With PBEsol on HSE06 geometries, we obtain for a substitutional Fe impurity at the B site in zincblende boron nitride (charge -1, spin 2, about D2d symmetry, nucleus: N with 4 B at 1.54 to 1.57 Å, 3.99 Å from the atom with the most spin, mean of 8 alike) (remark: not a gapped ground state in this method) an isotropic ¹⁴N hyperfine coupling a of 1.29 MHz, an axial ¹⁴N hyperfine coupling b (A∥ = a + 2b) of 0.20 MHz, a quadrupole coupling eQVzz/h of ¹⁴N of -0.47 MHz and a net spin on the atom (in its Voronoi cell) of 0.010 electrons.
Calculations on a defect pair of a substitutional Sc impurity at the Al site and a missing N atom in wurtzite aluminum nitride (P63mc, no. 186) (charge +2, spin 1/2, about Cs symmetry, nucleus: N with 4 Al at 1.84 to 1.93 Å, 3.55 Å from the atom with the most spin, mean of 2 alike) with r2SCAN on HSE06 geometries (remark: in a test radical the isotropic part was over 25% off the all-electron value) yield an isotropic ¹⁴N hyperfine coupling a of 6.14 MHz and an axial ¹⁴N hyperfine coupling b (A∥ = a + 2b) of 1.19 MHz.
Calculations on a defect pair of a substitutional Fe impurity at the Ga site and a substitutional O impurity at the N site in wurtzite gallium(III) nitride (P63mc, no. 186) (charge +1, spin 5/2, about Cs symmetry, nucleus: N with 1 Fe at 1.94 Å and 3 Ga at 1.95 to 1.96 Å, 1.94 Å from the atom with the most spin) with hybrid DFT (HSE06) yield an isotropic ¹⁴N hyperfine coupling a of 4.93 MHz, an axial ¹⁴N hyperfine coupling b (A∥ = a + 2b) of 0.97 MHz, a quadrupole coupling eQVzz/h of ¹⁴N of -0.61 MHz, a field-gradient asymmetry η of 0.22, a net spin on the atom (in its Voronoi cell) of 0.183 electrons and a net s spin on the atom (in its PAW sphere) of 0.010 electrons.
With hybrid DFT (HSE06), we obtain for a defect pair of a substitutional Hf impurity at the Si site and interstitial O in β-silicon nitride (charge -1, spin 1/2, about C1 symmetry, nucleus: N with 3 Si at 1.71 to 1.72 Å, 4.31 Å from the atom with the most spin) (remark: this charge is never the stable one) an isotropic ¹⁴N hyperfine coupling a of 2.10 MHz, an axial ¹⁴N hyperfine coupling b (A∥ = a + 2b) of 0.97 MHz, a quadrupole coupling eQVzz/h of ¹⁴N of -2.32 MHz, a field-gradient asymmetry η of 0.17, a net spin on the atom (in its Voronoi cell) of 0.015 electrons and a net s spin on the atom (in its PAW sphere) of 0.001 electrons.